reaction Ta((CH3)3CN)(CH3NCH2)(N(CH3)2)2* → Ta((CH3)3CN)(N(CH3)2)2* + CH3NCH2* on N-terminated ε-TaN(10-11) | optB88-vdW//rev-vdW-DF2 (remark: this method puts whole depositions too far uphill) | surface reaction energy ΔE, each adsorbate in its own cell -2.13 eV